DFT results

crystal & case & functional & remark & shortest bond from adsorbate C to surface Ta [Å] \\
\hline
CF adsorbed on bare cubic TaN(100), distorted & coverage 0.65 per nm², intact & vdW-DF2 & distant slab atoms move, so it may depend on the cell's size; the thin slab distorts; the surface is metastable, as it has a lower form; at best metastable, as a reacted form is lower in r2SCAN+rVV10 & 2.21 \\